NiVO4 (space group C2/m); r2SCAN+U; ⟨q_Bader⟩(Ni): 1.53 e; ⟨q_Bader⟩(V): 2.34 e; ⟨q_Bader⟩(O): -0.97 e
BaZn2 (space group C2/m); r2SCAN; ⟨q_Bader⟩(Ba): 1.19 e; ⟨q_Bader⟩(Zn): -0.59 e
SrFeRhGe2 (space group I-4m2); r2SCAN; ⟨q_Bader⟩(Sr): 1.38 e; ⟨q_Bader⟩(Fe): 0.29 e; ⟨q_Bader⟩(Rh): -0.74 e; ⟨q_Bader⟩(Ge): -0.47 e
BaLaMg2Sn2 (space group P-3m1); r2SCAN; ⟨q_Bader⟩(Ba): 1.21 e; ⟨q_Bader⟩(La): 1.16 e; ⟨q_Bader⟩(Mg): 1.30 e; ⟨q_Bader⟩(Sn): -2.48 e